Computed values

## the reaction Ru(CH2CHCHCH2)(PhEt)* → Ru(cyclo[C(CHCH3)CHCHCHCHCH])(CH2CHCHCH2)* + H* on Ru(0001) precovered with 1.3 PhEt per nm², 1.59 nm² cell, PhEt: ethylbenzene
optB88-vdW//rev-vdW-DF2 results
remark: the same calculation in rev-vdW-DF2 missed its lab check on clean surfaces' barriers
activation barrier from the adsorbed reactant: 0.48 eV
energy of the transition state relative to the gas-phase reactant: -2.17 eV
energy of the transition state less that on the clean surface, both relative to the gas: 0.57 eV

## reaction Al(dmap)(CH3)* → Al(CH3)* + dmap* on Cu(111), dmap: 1-dimethylamino-2-propoxide
rev-vdW-DF2 results
remark: this method puts whole depositions too far uphill
reaction energy (each species adsorbed separately): 1.04 eV

## SiHCl$_3$ on TiN(111) with θ(O) = 1 ML in the next N lattice positions and θ(H) = 1/3 ML on top of the O, non-dissociative adsorption, θ = 1.08 nm⁻²
r2SCAN+rVV10 results
remark: an idealized termination
shortest nonbonded distance from adsorbate Cl to surface H: 2.66 Å
largest change in Si-Cl bond length on adsorption: 0.001 Å
largest change in Si-H bond length on adsorption: 0.001 Å

## HCOOH adsorbed on Co(0001)
detailed balance with unit sticking on rev-vdW-DF2 results
remark: this method missed its lab check on binding energies
log10 of the desorption rate constant in s⁻¹ (200 °C): 9.8
log10 of the desorption rate constant in s⁻¹ (300 °C): 10.9
log10 of the desorption rate constant in s⁻¹ (400 °C): 11.6

## gas-phase dissociative ionization e⁻ + Ta(OMe) → Ta⁺ + OCH3 + 2 e⁻
r2SCAN-D4//ωB97X-D3(BJ) results
remark: not checked against measurements; an atom's spin-orbit lowering may be too small
thermochemical threshold energy at 0 K: 11.54 eV

## surface-bound C$_2$H$_4$ on IrSi (011) in the b < a < c axis setting, Si-terminated
rev-vdW-DF2 results
remark: this method missed its lab check on binding energies
harmonic free energy of adsorption at 10 Pa (200 °C): 0.11 eV
harmonic free energy of adsorption at 10 Pa (300 °C): 0.37 eV
harmonic free energy of adsorption at 10 Pa (400 °C): 0.62 eV

## O substituted for one Ta atom 0.6 Å beneath the N-terminated (10$\bar{1}$1) surface of ε-TaN, optimized geometry has O off its nominal site
rev-vdW-DF2 results
remark: metastable, as the impurity lies over 1 eV lower away from the site
height of O above the clean surface's top atoms: -1.20 Å
displacement of O from the lattice site: 1.69 Å
distance from O to the nearest Ta: 1.94 Å
Bader charge of O: -1.11 e
largest displacement of a host atom: 0.62 Å

## the gas-phase dissociative electron attachment e⁻ + GeMeF3 → GeF3 + CH3⁻
B2GP-PLYP-D3(BJ)//ωB97X-D3(BJ) results
remark: not checked against measurements
thermochemical threshold energy at 0 K: 3.71 eV

## reaction Mo(N(CH3)2)4(g) + 8/7 HCHO(g) → Mo(s) + 24/7 HN(CH3)2(g) + 4/7 HCN(g) + 8/7 CO(g) + 4/7 CH3(g)
rev-vdW-DF2 results
remark: this method missed its lab check, putting depositions too far uphill
electronic reaction energy: 1.00 eV
reaction free energy with each gas at 1 bar (200 °C): -1.76 eV
reaction free energy with each gas at 1 bar (300 °C): -2.30 eV
reaction free energy with each gas at 1 bar (400 °C): -2.84 eV

## Ir substituted at the Zr position in non-crystalline Ru$_{50}$Zr$_{50}$, avg. over sites
r²SCAN results
remark: this method missed its lab check; a learned potential made the glass; only 1 site gave a value; sites were chosen for an easy hop of the host's atom
activation energy of the vacancy hop relative to Zr's own (barrier difference less binding): 0.13 eV

## Rh (metallic rhodium) (space group Fm$\bar{3}$m, no. 225), self-supporting film (orientation (100), thickness 1.14 nm), 6 ML thick
r²SCAN results
relaxed interlayer spacing (layers 1 and 2 from the top): 1.820 Å
relaxed interlayer spacing (layers 2 and 3 from the top): 1.900 Å
relaxed interlayer spacing (layers 3 and 4 from the top): 1.916 Å

## Co-doped monoclinic Hf$_{0.5}$Zr$_{0.5}$O$_2$ (P21/c) with Co on 6.25% of cation sites and charge-compensating vacancies on 3.12% of O sites, zero external stress, random alloy modelled by one Hf$_{15}$Zr$_{15}$Co$_2$O$_{62}$ SQS
r2SCAN+rVV10 results
monoclinic angle: 99.6 degrees
volume per cation site: 34.56 Å³
net spin moment of the cell (from a start with parallel spins): 6 μB

## zinc-blende GeSi, Sn dopant on a Ge site (Sn$_{Ge}$)
HSE results
only stable charge: 0.00 e

## β-Si3N4(0001) with 6.0 NH2 and 6.0 NH per nm², C atom (bonded to 3 H and B; one of 3 alike) of intact adsorbed BMe3, coverage 0.67 per nm²
r2SCAN ΔSCF on r2SCAN+rVV10 geometries results
remark: its lab check passed, but had no case like this
core-level C 1s binding energy (from the vacuum level of the adsorbate-free surface, calibrated to one measured line): 287.05 eV

## densified form of amorphous SiO$_2$, reaction Si-O + HF → Si-F + H-O of one molecule with one Si-O bond, one typical bond, r = 1.63 Å, θ(Si–O–Si) = 131°, nearest neighbors of attacked Si: 4 O, of leaving O: 2 Si
r2SCAN on r2SCAN+rVV10 geometries results
remark: the same calculation in r2SCAN+rVV10 missed its lab check on reaction energies; the glass is a bond-switching model
reaction energy (from the free gas and the empty glass, negative if favourable): 0.50 eV

## process GaBr$_3$(C$_2$H$_4$)(g) + e⁻ → GaBr$_2$(C$_2$H$_4$)(g) + Br⁺(g) + 2e⁻
B2GP-PLYP-D3(BJ)//ωB97X-D3(BJ) results
remark: not checked against measurements
thermochemical threshold energy at 0 K: 15.21 eV

## a-In-Ga-O (cation ratio In:Ga = 1:5), O atom (bonded to 3 Ga; 3.19 Å from the defect) at interstitial H (charge -1; as a hydroxyl; nearest metals Ga at 2.6 Å, Ga at 2.6 Å, In at 2.8 Å, Ga at 3.1 Å and Ga at 3.1 Å)
r²SCAN results
remark: not checked against measurements; a learned potential made the glass; metals trap two of the electrons, and in HSE06 such forms are almost never as stable as charge +1; without the cell's charged background, about 0.2 eV higher per unit of positive charge; with the core hole its sign may differ
initial-state O 1s binding-energy shift (relative to its element's mean in the defect-free film): 0.23 eV
initial-state O 1s binding-energy shift (relative to the same atom without the defect): 0.04 eV

## a-InGaZnO$_4$ at a low density of 4.75 g/cm³, O atom (bonded to 3 Ga at 1.85 to 1.97 Å), quenched structure 8, no defects
LAK on r2SCAN geometries results
remark: such values missed their lab check; a learned potential made the glass
quadrupole coupling C_Q of ¹⁷O: 3.42 MHz

## gas-phase reaction InMe2(NEtMe) → InMe(NEtMe) + Me
PBE0-D3(BJ) results
In-C distance to the leaving ligand in the reactant: 2.149 Å
total Wiberg-Mayer bond order to the leaving ligand: 0.86
relaxed force constant of the bond that breaks: 194 N/m
Bader charge on the leaving ligand in the reactant: -0.38 e
electronic dissociation energy to unrelaxed fragments: 308 kJ/mol

## polar orthorhombic (Pca21) Hf0.5Zr0.5O2 with Al on 12.5% of the cation sites and compensating vacancies on 3.12% of the O sites, stress-free, one quasi-random Hf14Zr14Al4O62 cell
r2SCAN+rVV10 results
remark: not checked against measurements; the polar phase is strongly distorted; a more distorted form of the stress-free polar phase is lower; uncertain, as one strain is very soft
Hill bulk modulus: 186 GPa
Hill shear modulus: 74 GPa

## hexagonal gallium(III) nitride, vacancy on the Ga sublattice next to a F dopant on a N site (V$_{Ga}$–F$_{N}$), charge +2, spin 3/2, about Cs symmetry, nucleus: Ga with 4 N at 1.93 to 1.94 Å, 1.94 Å from the atom with the most spin, mean of 2 alike
r2SCAN on HSE06 geometries results
remark: a state with opposed spins is lower; the ground state is unsure; the isotropic part lacks core polarization; in a test radical the isotropic part was over 25% off the all-electron value
isotropic ⁶⁹Ga hyperfine coupling a: -35.3 MHz
axial ⁶⁹Ga hyperfine coupling b (A∥ = a + 2b): 1.13 MHz

## 4H-SiC (space group P63mc), Mg on Si's site, on the quasi-cubic site of Si, net spin 2 μB at charge 0 and 1 μB at charge -1
r²SCAN results
remark: this method missed its lab check
transition level above valence band (0/-1): 0.44 eV
transition level below conduction band (0/-1): 2.17 eV

## diamond cubic silicon, C-vacancy complex (V$_{Si}$–C$_{Si}$), charge -1, spin 1/2, about Cs symmetry, nucleus: Si with 4 Si at 2.35 to 2.36 Å, 3.81 Å from the atom with the most spin, mean of 2 alike
r2SCAN on HSE06 geometries results
net spin on the atom (in its Voronoi cell): 0.038 electrons

## amorphous mixed oxide of indium, gallium and zinc in the atomic proportions 1:3:2, H atom (neighbours Zn at 1.78 Å (which has 4 O), In at 1.91 Å (5 O); nearest O at 2.45 and 2.58 Å) at interstitial H (charge -1; as H on metal; nearest metals Zn at 1.8 Å, In at 1.9 Å, Ga at 2.7 Å, In at 3.2 Å and Ga at 3.2 Å)
HSE06 on r2SCAN geometries results
remark: such values missed their lab check, which had only other elements; a learned potential made the glass; usually not the lowest form at this charge
quadrupole coupling C_Q of ²H: 0.036 MHz
field-gradient asymmetry η: 0.72

## wurtzite GaN with Ca on 8.33% of the cation sites and Si on 8.33% of the cation sites, stress-free, one quasi-random Ga40Ca4Si4N48 cell, uniform polarization reversal through the layered hexagonal structure
GGA-PBEsol results
remark: the same calculation in r2SCAN+rVV10 missed its lab check; real films switch at far lower fields
intrinsic coercive field from the path's steepest slope (forward): 40.3 MV/cm
intrinsic coercive field from the path's steepest slope (backward): 42.0 MV/cm

## gaseous HONO, name: nitrous acid
r2SCAN-D4//ωB97X-D3(BJ) results
adiabatic ionization energy: 10.58 eV

## HBr-adsorbed anatase TiO$_2$(101) (1.7 HBr/nm², initially bare), surface area of 1.16 nm² per cell
r2SCAN+rVV10 results
shift of the vacuum level from the unmodified surface (against the potential deep in the slab): 0.58 eV

## Si–Ge oxidation by H$_2$O$_2$(aq) in SiGe modeled as the Si(GeH$_3$)F$_2$-GeH$_3$ cluster, 3 additional explicit water molecules, 1 M etchant, stepwise oxidation
ωB97M-V/SMD//B3LYP-D4 results
remark: this method missed its lab check; ωB97M-V's barriers for Ge and SiGe are far above those from measured etch rates
Gibbs energy barrier at 25 °C (largest rise from the reactants or any minimum reached first): 76.2 kJ/mol
log10 of the Eyring rate per bond in s⁻¹ (25 °C, 1 mol/L of etchant): -0.6
log10 of the second-order Eyring rate constant per bond in L mol⁻¹ s⁻¹ (25 °C, dilute limit): -0.6

## perovskite CaTiO3 with 2 interstitial H and 1 Ca vacancy in 8 formula units, lowest arrangement found, stress-free, space group P1, pseudocubic axes a ≤ b ≤ c
DFT-LDA results
remark: the same calculation in r2SCAN+rVV10 missed its lab check; the cell is polar, so this may be a frozen ferroelectric's response
soft-mode frequency along a: 129 cm-1
soft-mode frequency along b: 103 cm-1
soft-mode frequency along c: 224 cm-1
soft-mode share of the ionic permittivity along a: 0.18
soft-mode share of the ionic permittivity along b: 0.35
soft-mode share of the ionic permittivity along c: 0.12

## amorphous mixed oxide of indium, gallium and zinc in the atomic proportions 4:2:3, O atom (neighbours Zn at 2.02 Å (which has 5 O), In at 2.09 Å (4 O), In at 2.32 Å (5 O), In at 2.33 Å (5 O); 2.53 Å from the defect) at an O vacancy (charge +2; the missing O was bonded to 1 In, 1 Ga and 1 Zn; nearest metals Zn at 2.1 Å, Ga at 2.4 Å, In at 2.5 Å, In at 3.0 Å and Zn at 3.0 Å), broadened by 1 eV, energy scale aligned to the experimental peak of ZnO
LAK with a full core hole on r2SCAN geometries results
remark: not checked against measurements; a learned potential made the glass
peak cross-section of the O K-edge absorption (1st of 4 peaks): 0.94 Mb
peak cross-section of the O K-edge absorption (2nd of 4 peaks): 0.62 Mb
peak cross-section of the O K-edge absorption (3rd of 4 peaks): 0.49 Mb
peak cross-section of the O K-edge absorption (4th of 4 peaks): 0.46 Mb

## rutile TiO2 with 2 Sr for Ti and 2 O vacancies in 8 formula units, lowest arrangement found, stress-free, space group P1, the ideal rutile cell's axes a ≤ b
PBEsol on r2SCAN+rVV10 geometries results
remark: this method missed its lab check; the rutile cell is probably only metastable; the rutile cell is partly reconstructed; functionals give different forms of the rutile cell
optical permittivity along a: 4.59
optical permittivity along b: 4.93
optical permittivity along c: 5.06

## gas-phase reaction WOBr4 → WOBr3 + Br
CCSD(T)//PBE0-D3(BJ) results
bond dissociation enthalpy at 298 K: 201.2 kJ/mol